Task: estimate the HSE06 result for the (11-20) facet of InSnSb (P3m1, trigonal) (6.4 Å thick film) (remark: doubtful: it includes the strain energy of another functional's geometry).
Answer: γ_surf 0.31 J/m^2

Task: estimate the HISS result for a slab model of the (010) surface of AgInTiS3 (around 8 Å in thickness, indices relative to the ordered structure's axes, outermost In exchanged for Li).
Answer: theoretical electronic band gap 1.15 eV

Q: What does HSE06 give for the (100) facet of Ca2Pd2Ag (Immm, orthorhombic) (6.7 Å thick film)?
A: The work function φ is 3.37 eV.

Task: estimate the r2SCAN+SOC result for a Si-for-Ge substitution (SiGe) in Ni5CuGe2 (Pbam, orthorhombic) (1/8 substitution) (remark: doubtful: it includes the strain energy of another functional's geometry).
Answer: substitutional energy -0.68 eV

Q: What does r²SCAN give for a sheet of VSe2H (R3m) (5 layers)?
A: The theoretical electronic band gap is 1.00 eV.

Task: estimate the r2SCAN+SOC result for a Sn-for-As substitution (SnAs) in a sheet of Co2AsTe2 (1/7 substitution) (remark: doubtful).
Answer: work function φ 4.84 eV

Task: estimate the r²SCAN result for the (001) facet of Cs2MoO2S2 (C2/c, monoclinic) (13.1 Å thick film).
Answer: theoretical smallest valence-to-conduction band gap at the same k-point 2.742 eV

Q: What does SevenNet-0 (machine-learned potential) give for Ni substituting for Si in Hf3Si2 (P4/mbm) (1 in 12)?
A: The substitutional energy is 1.16 eV.

Task: estimate the LDA result for the (010) facet of K2N2Cl (C2/m, monoclinic) (12.6 Å thick film) (remark: doubtful: it includes the strain energy of another functional's geometry).
Answer: γ_surf 0.30 J/m^2

Task: estimate the r2SCAN+SOC result for a neutral C vacancy (next to 3 Hf and 3 Ti) in Hf2WTiC4 (R3m) (32-atom cell).
Answer: electronic DOS in a window of about ±0.4 eV centered on the Fermi energy 0.253 states/eV per atom

Q: What does r²SCAN give for the (001) surface of ReAl12 (Im-3) (7.5 Å film)?
A: The γ_surf is 1.24 J/m^2.

Q: What does GGA-PBEsol give for Rh2Pt (Pnma, orthorhombic)?
A: The theoretical electronic band gap is 0.00 eV.

Q: What does BEEF-vdW give for the (100) facet of Au8Ga3Sn2 (C2/m, monoclinic) (13.4 Å thick film)?
A: The theoretical electronic band gap is 0.00 eV.

Q: What does r2SCAN+rVV10 give for a P-for-O substitution (PO) (site 2 of 2) in ScInO3 (R3, rhombohedral) (1/24 substitution)?
A: The net magnetic moment of the simulation cell (spin only) is 1 μB and the max. atomic spin moment ms is 0.436 μB.

Task: estimate the GGA-PBEsol result for the (010) surface of SrLaIr2Ge4 (Amm2) (11.0 Å film).
Answer: γ_surf 1.23 J/m^2

Task: estimate the r²SCAN result for a Cd-for-As substitution (CdAs) in famatinite-type Cu3AsSe4 (1/4 substitution).
Answer: substitutional energy -0.74 eV